{"formula": "rhombohedral CuCa₂O₂Cl (101̄4)", "sg": "R3̄m", "xc": "r2SCAN+rVV10", "surface formation energy [J/m^2]": 0.78}